Simulation summary

| compound | space group | theory | result |
|---|---|---|---|
| ZnAl<sub>2</sub>Se<sub>2</sub>S<sub>2</sub> | C2, #5 | DFT-r2SCAN | elastic constant C<sub>44</sub> 41.6 GPa; elastic constant C<sub>55</sub> 18.4 GPa; elastic constant C<sub>66</sub> 40.8 GPa; elastic constant C<sub>15</sub> -1.9 GPa; elastic constant C<sub>25</sub> -0.3 GPa; elastic constant C<sub>35</sub> 0.4 GPa |
| CuS<sub>3</sub>O<sub>9</sub> | Cc, #9 | r2SCAN and HSE06 | elastic constant C<sub>11</sub> 45.3 GPa; elastic constant C<sub>12</sub> 32.9 GPa; elastic constant C<sub>13</sub> 31.2 GPa; elastic constant C<sub>22</sub> 56.3 GPa; elastic constant C<sub>23</sub> 30.6 GPa; elastic constant C<sub>33</sub> 40.3 GPa |
| AgScP<sub>2</sub>O<sub>7</sub> | C2, #5 | DFT-r2SCAN | elastic constant C<sub>44</sub> 69.3 GPa; elastic constant C<sub>55</sub> 75.7 GPa; elastic constant C<sub>66</sub> 29.7 GPa; elastic constant C<sub>15</sub> -18.9 GPa; elastic constant C<sub>25</sub> 28.9 GPa; elastic constant C<sub>35</sub> 16.2 GPa |
| Ca<sub>11</sub>Al<sub>14</sub>O<sub>32</sub> | C2, #5 | DFT-r2SCAN | elastic constant C<sub>11</sub> 161 GPa; elastic constant C<sub>12</sub> 64.7 GPa; elastic constant C<sub>13</sub> 68.3 GPa; elastic constant C<sub>22</sub> 173 GPa; elastic constant C<sub>23</sub> 58.9 GPa; elastic constant C<sub>33</sub> 165 GPa |
| In<sub>2</sub>V<sub>2</sub>O<sub>7</sub> | Cm, #8 | r2SCAN+U and HSE06 | elastic constant C<sub>44</sub> 51.0 GPa; elastic constant C<sub>55</sub> 54.6 GPa; elastic constant C<sub>66</sub> 48.3 GPa; elastic constant C<sub>15</sub> -2.0 GPa; elastic constant C<sub>25</sub> 21.2 GPa; elastic constant C<sub>35</sub> -1.3 GPa |
| BiGeF<sub>7</sub> | P2<sub>1</sub>, #4 | DFT-r2SCAN | elastic constant C<sub>44</sub> 24.8 GPa; elastic constant C<sub>55</sub> 29.6 GPa; elastic constant C<sub>66</sub> 63.0 GPa; elastic constant C<sub>15</sub> 7.7 GPa; elastic constant C<sub>25</sub> 8.7 GPa; elastic constant C<sub>35</sub> -5.8 GPa |
| ordered Sr<sub>0.5</sub>Ca<sub>1.5</sub>Sn | Pmc2<sub>1</sub>, #26 | DFT-r2SCAN | elastic constant C<sub>11</sub> 64.0 GPa; elastic constant C<sub>12</sub> 28.2 GPa; elastic constant C<sub>13</sub> 20.6 GPa; elastic constant C<sub>22</sub> 60.4 GPa; elastic constant C<sub>23</sub> 16.4 GPa; elastic constant C<sub>33</sub> 47.8 GPa |
| Ag<sub>2</sub>AlBS<sub>4</sub> | I-4, #82 | DFT-r2SCAN | elastic constant C<sub>11</sub> 113 GPa; elastic constant C<sub>12</sub> 69.1 GPa; elastic constant C<sub>13</sub> 71.6 GPa; elastic constant C<sub>33</sub> 99.0 GPa; elastic constant C<sub>44</sub> 21.9 GPa; elastic constant C<sub>66</sub> 37.4 GPa |